Computed values

a-SiO2 functionalized with OH at 4.1 groups/nm², N atom (in a molecule with no bond to the surface; bonded to 2 C and Si; accepting an H bond from O) of intact adsorbed SiMe3(NEt2), θ = 0.69 nm⁻² by HSE06 ΔSCF on r2SCAN+rVV10 geometries (remark: not checked against measurements; one small patch, and a learned potential made the glass; the surface is metastable, as it has a lower form; at best metastable, as a reacted form is lower) => core-level N 1s binding-energy shift (relative to N bonded to 2 C and Si in gaseous SiMe3(NEt2)) 0.91 eV
beta-Si3N4, C_i, charge +4, atom: N with 1 C at 1.33 Å and 2 Si at 1.77 Å, 1.3 Å from the defect by HSE06 ΔSCF on r2SCAN geometries (remark: such values missed their lab check) => N 1s XPS chemical shift vs. the equivalent site in the defect-free crystal 4.33 eV, N 1s BE shift referenced to the mean over N sites in the pristine host 4.43 eV